{"formula": "antipolar Hf₀.₅Zr₀.₅O₂ (orthorhombic, Pbca, No. 61) with cation-site occupancies of 6.25% Al and 6.25% Gd and a compensating O-site vacancy fraction of 3.12%", "case": "σ = 0, single SQS configuration, Hf₁₄Zr₁₄Al₂Gd₂O₆₂", "xc": "r2SCAN meta-GGA", "remark": "not checked against measurements", "smallest pseudocubic lattice constant [angstrom]": 5.055, "intermediate pseudocubic lattice constant [angstrom]": 5.085, "max(apc, bpc, cpc) [angstrom]": 5.221}
{"formula": "ZrO₂:Ca,W (3.12 and 3.12 cat%, respectively) in the monoclinic P21/c phase", "case": "σ = 0, single SQS configuration, Zr₃₀CaWO₆₄", "xc": "HSE06 hybrid DFT", "remark": "not checked against measurements", "smallest pseudocubic lattice constant [angstrom]": 5.155, "intermediate pseudocubic lattice constant [angstrom]": 5.197, "max(apc, bpc, cpc) [angstrom]": 5.328}
{"formula": "tetragonal HfO₂:S (P42/nmc), 6.25% anion-site substitution", "case": "supercell of Hf₃₂O₆₀S₄, σij = 0 for all components", "xc": "HSE06 hybrid DFT", "remark": "not checked against measurements; the tetragonal cell is distorted, and is tetragonal only on average", "smallest pseudocubic lattice constant [angstrom]": 5.152, "intermediate pseudocubic lattice constant [angstrom]": 5.161, "max(apc, bpc, cpc) [angstrom]": 5.305}
{"formula": "Sc,P co-doped antipolar orthorhombic Pbca HfO₂ with 3.12% Sc and 3.12% P on the cation sites", "case": "σ = 0, single SQS configuration, Hf₃₀ScPO₆₄", "xc": "DFT-LDA", "remark": "not checked against measurements", "smallest pseudocubic lattice constant [angstrom]": 4.944, "intermediate pseudocubic lattice constant [angstrom]": 5.015, "max(apc, bpc, cpc) [angstrom]": 5.183}
{"formula": "P21/c-phase Hf₀.₅Zr₀.₅O₂ with 3.12% of the cation sites taken by Sc and 1.56% of the anion sites taken by F", "case": "σ = 0, single SQS configuration, Zr₁₆Hf₁₅ScO₆₃F", "xc": "r2SCAN meta-GGA", "remark": "not checked against measurements", "smallest pseudocubic lattice constant [angstrom]": 5.138, "intermediate pseudocubic lattice constant [angstrom]": 5.198, "max(apc, bpc, cpc) [angstrom]": 5.316}
{"formula": "non-polar orthorhombic (Pbcn) HfO2 with Sr on 6.25% of the cation sites and compensating vacancies on 3.12% of the O sites, with the dopants filling adjacent cation planes in turn, normal to the polar phase's c axis", "case": "supercell of Hf₃₀Sr₂O₆₂, σij = 0 for all components", "xc": "r2SCAN+rVV10", "remark": "not checked against measurements", "smallest pseudocubic lattice constant [angstrom]": 4.942, "intermediate pseudocubic lattice constant [angstrom]": 5.219, "max(apc, bpc, cpc) [angstrom]": 5.661}
{"formula": "orthorhombic antipolar Hf₀.₅Zr₀.₅O₂ (space group No. 61, Pbca) containing strontium on 3.12% of its cation sites and charge-balancing oxygen vacancies on 1.56% of its O sites", "case": "-1% biaxial strain relative to the polar phase's (111) plane, lowest-energy orientation for this phase, one Zr₁₆Hf₁₅SrO₆₃ SQS cell", "xc": "DFT-LDA", "remark": "not checked against measurements", "smallest pseudocubic lattice constant [angstrom]": 4.967, "intermediate pseudocubic lattice constant [angstrom]": 5.028, "max(apc, bpc, cpc) [angstrom]": 5.187}
{"formula": "tetragonal P42/nmc Hf₀.₇₅Zr₀.₂₅O₂ with Ti substituting 3.12% of the cations", "case": "σ = 0, single SQS configuration, Hf₂₃Zr₈TiO₆₄", "xc": "DFT (PBEsol)", "remark": "not checked against measurements", "smallest pseudocubic lattice constant [angstrom]": 5.047, "intermediate pseudocubic lattice constant [angstrom]": 5.047, "max(apc, bpc, cpc) [angstrom]": 5.170}
{"formula": "orthorhombic antipolar Hf₀.₂₅Zr₀.₇₅O₂ (space group No. 61, Pbca) containing barium on 3.12% of its cation sites and charge-balancing oxygen vacancies on 1.56% of its O sites", "case": "σ = 0, single SQS configuration, Zr₂₄Hf₇BaO₆₃", "xc": "r2SCAN meta-GGA", "remark": "not checked against measurements", "smallest pseudocubic lattice constant [angstrom]": 5.041, "intermediate pseudocubic lattice constant [angstrom]": 5.123, "max(apc, bpc, cpc) [angstrom]": 5.284}
{"formula": "tetragonal polymorph of HfO₂ (P42/nmc) with 6.25% of its cation sites taken by Y and 3.12% by W", "case": "σ = 0, single SQS configuration, Hf₂₉Y₂WO₆₄", "xc": "DFT (PBEsol)", "remark": "not checked against measurements; the tetragonal cell has distorted in this method", "smallest pseudocubic lattice constant [angstrom]": 5.089, "intermediate pseudocubic lattice constant [angstrom]": 5.105, "max(apc, bpc, cpc) [angstrom]": 5.115}
{"formula": "P21/c-phase ZrO₂ with 6.25% of the cation sites taken by V and 3.12% of the anion sites taken by N", "case": "σ = 0, single SQS configuration, Zr₃₀V₂O₆₂N₂", "xc": "r2SCAN meta-GGA", "remark": "not checked against measurements", "smallest pseudocubic lattice constant [angstrom]": 5.152, "intermediate pseudocubic lattice constant [angstrom]": 5.190, "max(apc, bpc, cpc) [angstrom]": 5.334}
{"formula": "monoclinic (P21/c) Hf0.25Zr0.75O2 with Ga on 12.5% of the cation sites and compensating vacancies on 3.12% of the O sites", "case": "stress-free, one quasi-random Zr21Hf7Ga4O62 cell", "xc": "DFT (PBEsol)", "remark": "not checked against measurements", "smallest pseudocubic lattice constant [angstrom]": 5.105, "intermediate pseudocubic lattice constant [angstrom]": 5.156, "max(apc, bpc, cpc) [angstrom]": 5.291}
{"formula": "antipolar orthorhombic (Pbca) Hf0.5Zr0.5O2 with Ge on 3.12% of the cation sites and Ce on 3.12% of the cation sites", "case": "stress-free, one quasi-random Hf15Zr15GeCeO64 cell", "xc": "r2SCAN+rVV10", "remark": "not checked against measurements", "smallest pseudocubic lattice constant [angstrom]": 5.021, "intermediate pseudocubic lattice constant [angstrom]": 5.071, "max(apc, bpc, cpc) [angstrom]": 5.236}
{"formula": "centrosymmetric orthorhombic (Pbcn) HfO₂ with Y dopants on 3.12% and P dopants on 3.12% of the metal sites", "case": "σ = 0, single SQS configuration, Hf₃₀YPO₆₄", "xc": "DFT (PBEsol)", "remark": "not checked against measurements", "smallest pseudocubic lattice constant [angstrom]": 4.911, "intermediate pseudocubic lattice constant [angstrom]": 5.168, "max(apc, bpc, cpc) [angstrom]": 5.723}
{"formula": "polar orthorhombic ZrO₂ (space group Pca2_1) with 6.25% of the cations replaced by Y and 6.25% by Nb", "case": "+2% biaxial strain relative to the polar phase's (001) plane, lowest-energy orientation for this phase, one Zr₂₈Y₂Nb₂O₆₄ SQS cell", "xc": "DFT-LDA", "remark": "not checked against measurements", "smallest pseudocubic lattice constant [angstrom]": 4.954, "intermediate pseudocubic lattice constant [angstrom]": 5.124, "max(apc, bpc, cpc) [angstrom]": 5.321}
{"formula": "ZrO₂:Sr,Nb (3.12 and 6.25 cat%, respectively) in the monoclinic P21/c phase", "case": "σ = 0, single SQS configuration, Zr₂₉Nb₂SrO₆₄", "xc": "DFT-LDA", "remark": "not checked against measurements", "smallest pseudocubic lattice constant [angstrom]": 5.087, "intermediate pseudocubic lattice constant [angstrom]": 5.188, "max(apc, bpc, cpc) [angstrom]": 5.235}